F diffusion along the Σ3 (111)[1-10] symmetric tilt grain boundary in bcc W
functional: RPBE
remark: the same calculation in r2SCAN missed its lab check
relative stability of substitutional F (energy above the lowest-energy F state there): 0.51 eV
E(F_i) − E(most stable F state there): 0.00 eV

gas-phase reaction AuMe(PMe3) → AuMe + PMe3
functional: PBE0-D3(BJ)
d(Au-P) to the leaving ligand in the reactant: 2.284 Å
total Wiberg-Mayer bond order to the leaving ligand: 0.49
relaxed force constant of the cleaved bond, before cleavage: 177 N/m
Bader charge of the leaving ligand in the reactant: 0.36 e
unrelaxed electronic dissociation energy: 209 kJ/mol

MgAl2 (space group I41/amd)
functional: r²SCAN
remark: not checked against measurements
squared Drude plasma frequency (ħω_p)² along a: 83.2 eV²
c-axis Drude plasma energy squared: 71.2 eV²

(benzene)(1,3-cyclohexadiene)ruthenium adsorbed on amorphous Si3N4 with 4.3 NH2 and 4.3 NH per nm², molecular adsorbate, areal density 0.86 nm⁻²
functional: RPBE-D3//r2SCAN+rVV10
remark: not checked against measurements; one small patch, and a learned potential made the glass; the surface is metastable, as it has a lower form
adsorption energy E_ads (negative = exothermic): -0.92 eV

InGaZnO4 (amorphous, low density, 4.75 g/cm³), O atom (bonded to 1 Ga and 2 Zn; 2.69 Å from the defect) at an O vacancy holding one H (charge +1; as H on metal; the missing O was bonded to 2 In and 1 Ga; nearest metals Ga at 1.9 Å, In at 2.4 Å, In at 2.9 Å, Zn at 3.3 Å and Zn at 4.0 Å)
functional: HSE06 on r2SCAN geometries
remark: such values missed their lab check; a learned potential made the glass
oxygen-17 quadrupolar coupling C_Q: -4.30 MHz

dissociation of adsorbed CH3C(O)CHC(O)CH2O into adsorbed CH3C(O)CHC(O)CHO and H on Cu(111)
functional: optB88-vdW//rev-vdW-DF2
remark: not checked against measurements
reaction energy for separately adsorbed reactants and products: 0.49 eV

elementary step CH2C(CH2)NH* → CH2C(CH2)N* + H* on the Ni-terminated (100) surface of δ-Ni2Si (axes b < a < c)
functional: optB88-vdW//rev-vdW-DF2
remark: the same calculation in rev-vdW-DF2 missed its lab check
activation barrier relative to the adsorbed reactant: 1.12 eV

a-In-Ga-Zn-O (In:Ga:Zn = 2:1:1) containing an H_i defect, charge +1 (hydroxyl), O–In bond lengths 2.13, 2.39 and 2.57 Å, H to next O 2.67 Å
functional: r²SCAN
remark: a learned potential made the glass; this method's wavenumbers just missed their lab check
O-H stretching frequency in the harmonic approximation: 3708 cm⁻¹
O–H bond length: 0.968 Å
Bader atomic charge of H: 0.56 e

gaseous Zn(C7H9N)2(C2H3OS)2 (C7H9N has SMILES Cc1cncc(C)c1, C2H3OS has SMILES CC(=O)[S-]), from the crystal with space group P-1, 2 formula units per primitive cell
functional: rev-vdW-DF2
dipole moment μ: 6.72 D
mean r(Zn–S): 2.302 Å
mean r(Zn–N): 2.080 Å

freestanding (101)-oriented rutile TiO2 (P42/mnm) film 6 cation layers thick, (2×1) cell, 1 H2O(ads)/50 Å² on each side
functional: one-shot HSE06 on r2SCAN+rVV10 orbitals and geometries
remark: this method missed its lab check; sensitive to the arrangement of H; the k-mesh can miss a band edge
average bulk-referenced IP of the two surfaces: 7.12 eV

3R-MoS2 (space group R3m), Ti on Mo's site
functional: r2SCAN+rVV10 with HSE06 band edges
remark: this method missed its lab check on levels
ZPL (h⁺ capture at q = -2): 0.76 eV
reorganization energy for hole capture by the q = -2 defect: 0.02 eV
FWHM at 300 K of the luminescence from hole capture by a centre of charge -2: 0.07 eV

4H-SiC(000-1) with bilayer-height steps and H termination away from the reaction site, reaction SiH2(g) → SiH2* (addition to dangling bonds; one Si atom bonds to the bare site) at a bare Si atom at a step's edge, with an H-terminated Si neighbour, 2.62 nm² supercell
functional: r2SCAN+rVV10
Si-Si bond length of the newly formed bond in the product: 2.37 Å